First-principles data

Task: estimate the transition-state theory on rev-vdW-DF2//r²SCAN+rVV10 result for the reaction Si2H6(g) → Si2H5* + H* (dissociative adsorption) at the two atoms of one dimer (bare Ge and bare Ge) on clean Ge-terminated Si(001)-(2×1) (three Ge layers) (2.36 nm² surface cell) (remark: r2SCAN+rVV10 missed its lab check on barriers).
Answer: log10 of the number of barrier crossings per second per free site from the gas at 1 Torr, 400 °C 0.1, log10 of the number of barrier crossings per second per free site from the gas at 1 Torr, 600 °C 0.5, log10 of the number of barrier crossings per second per free site from the gas at 1 Torr, 800 °C 0.8, log10 of the number of barrier crossings per second per free site from the gas at 1 Torr, 1000 °C 1.0, log10(k/s⁻¹) from the adsorbed state at 400 °C 7.5 and log10(k/s⁻¹) from the adsorbed state at 600 °C 8.5

Q: What does transition-state theory on HSE06-D3(BJ)//r²SCAN+rVV10 give for the etch step (*O)Si(OH)3 + H2O(g) → *OH + Si(OH)4(g) (H2O breaking the last Si-O back bond, with a neighbouring group of the surface as the proton's relay; once the site has reacted with 2 H2O) on amorphous SiO2 with 4.1 OH per nm² (at the Si that starts bonded to O at 1.61, O at 1.61, O at 1.63 and O at 1.65 Å, whose 1.63 Å bond breaks, 1.45 nm² cell) (remark: r2SCAN+rVV10 missed its lab check on barriers; one patch of a glass that a learned potential made; one site of one small amorphous model; the products lie above the transition state; the surface is metastable, as it has a lower form)?
A: The decadic logarithm of the barrier-crossing frequency per vacant site in s⁻¹ from the gas at 1 Torr and 250 °C is -7.0, the decadic logarithm of the barrier-crossing frequency per vacant site in s⁻¹ from the gas at 1 Torr and 600 °C is -4.0, the log10(k/s⁻¹) for barrier crossing from the adsorbed state at 25 °C is -12.8, the log10(k/s⁻¹) for barrier crossing from the adsorbed state at 250 °C is -2.8 and the log10(k/s⁻¹) for barrier crossing from the adsorbed state at 600 °C is 2.5.

Task: estimate the transition-state theory on HSE06-D3(BJ)//r²SCAN+rVV10 result for the reaction SiH3Cl(g) → SiH2Cl* + H* (dissociative adsorption) at two neighbouring rebonded atoms at a step's foot (bare Si and bare Si) on otherwise H-covered Si(001)-2×1 with rebonded SB steps (4.73 nm² cell) (remark: r2SCAN+rVV10 missed its lab check on barriers; a barrierless path may exist).
Answer: log10 of the number of barrier crossings per second per free site from the gas at 1 Torr, 800 °C 4.6 and log10 of the number of barrier crossings per second per free site from the gas at 1 Torr, 1000 °C 4.4

Task: estimate the transition-state theory on HSE06-D3(BJ)//r²SCAN+rVV10 result for the reaction C2H4(g) → C2H4* (addition to dangling bonds; one C atom bonds to each site) at the two atoms of one dimer (bare Ge and bare Ge) on H-terminated Ge(001)-(2×1) except at the reaction site (2.56 nm² surface cell) (remark: r2SCAN+rVV10 missed its lab check on barriers).
Answer: log10 of the number of barrier crossings per second per free site from the gas at 1 Torr, 300 °C 4.3, log10 of the number of barrier crossings per second per free site from the gas at 1 Torr, 400 °C 4.0, log10 of the number of barrier crossings per second per free site from the gas at 1 Torr, 500 °C 3.7, log10(k/s⁻¹) from the adsorbed state at 300 °C 9.5, log10(k/s⁻¹) from the adsorbed state at 400 °C 9.9 and log10(k/s⁻¹) from the adsorbed state at 500 °C 10.2

Q: What does transition-state theory on r²SCAN+rVV10 give for the reaction InCH3(g) + NH2* → NH(InH(CH3))* (insertion in a surface bond) at a surface Ga atom on H-terminated GaN(0001) apart from the reaction site (3/4 ML H, with an H-terminated Ga neighbour, 1.05 nm² supercell) (remark: not checked against measurements; the surface rearranged as it relaxed)?
A: The log10 of the number of barrier crossings per second per free site from the gas at 1 Torr, 1100 °C is 1.8, the log10(k/s⁻¹) from the adsorbed state at 700 °C is -1.5, the log10(k/s⁻¹) from the adsorbed state at 900 °C is 1.1 and the log10(k/s⁻¹) from the adsorbed state at 1100 °C is 2.9.